First-principles data

Task: estimate the r2SCAN+rVV10 result for H2 Mo1 S2 Ti1 [No. 26].
Answer: formation energy -0.7 eV atom⁻¹